Simulation summary

| Compound | System | Method | Remark | Electric quadrupole interaction constant C_Q(⁶⁷Zn) [MHz] | η (EFG) |
|---|---|---|---|---|---|
| low-density a-InGaZnO4 model with ρ = 4.75 g·cm⁻³ | Zn atom (bonded to 3 O; to 4 O without the defect; 2.56 Å from the defect) at an O vacancy (charge 0; the missing O was bonded to 1 In and 2 Zn; nearest metals In at 2.0 Å, Zn at 2.2 Å, Zn at 2.6 Å, Ga at 3.1 Å and Ga at 3.3 Å) | DFT (r2SCAN) | such values missed their lab check; a learned potential made the glass; includes a lasting rearrangement of the glass | 47.0 | 0.79 |